First-principles data

formula & space group & system & functional & remark & result \\
\hline
Ca5CoO6 & C2/m & neutral calcium vacancy (site 1 of 3), 36-atom simulation cell & SOGGA11 & - & total spin moment per cell 11 μB; highest spin moment of any atom 2.872 μB \\
1T-PtS2 & - & iron atom occupying a platinum lattice site, 16.7% Fe substitution & DFT-LDA & doubtful: the moment doesn't fit the electron count, so bands are partly filled on this k-mesh & total spin moment per cell 1.525 μB; highest spin moment of any atom 1.244 μB \\
Ag3CuF8 & R-3m & neutral native silver interstitial, 24-atom simulation cell & MS-B86bl & doubtful: the run may have ended in a false, metastable or unconverged electronic or spin state & total spin moment per cell 0.002 μB; highest spin moment of any atom 0.066 μB \\
YNi3Cu2 & P6/mmm & Co substituting for Cu, 1 in 12 & DFT (r2SCAN) & doubtful & total spin moment per cell 4.124 μB \\
CsK3Cu2P2 & Pm & neutral potassium vacancy (next to 2 Cs, 4 Cu, 5 K and 4 P), 32-atom simulation cell & DFT (r2SCAN) & - & total spin moment per cell 1 μB; highest spin moment of any atom 0.059 μB \\
wurtzite SiC & - & iridium atom occupying a silicon lattice site, 2.78% Ir substitution & r²SCAN+D3(BJ)-ATM & doubtful & total spin moment per cell 1 μB; highest spin moment of any atom 0.283 μB \\
cubic Y2O3 & Ia-3 & sodium atom occupying an yttrium lattice site (site 1 of 2), 1/16 substitution & PBEsol+SOC & - & total spin moment per cell 1.992 μB; highest spin moment of any atom 0.129 μB; maximum magnitude of the site-projected orbital moment 0.004 μB \\
KLaFe2O6 & P4/mmm & neutral antisite potassium on the lanthanum sublattice, 40-atom simulation cell & DFT (r2SCAN) & doubtful & total spin moment per cell 30.3 μB \\